Q: What does WC give for intermetallic MgTi₂Pt₂ [Immm] (in the MgSc₂Pt₂ lattice)?
A: The density of states within about 0.2 eV of the Fermi level is 1.073 states/eV per atom, the spin polarisation near the Fermi level is 21.28 % and the largest spin moment on one atom is 0.388 μB.

Q: What does SCAN give for LiZr3 [Pmmn] (remark: doubtful: it includes the strain energy of another functional's geometry)?
A: The energy of formation is 0.23 eV/atom.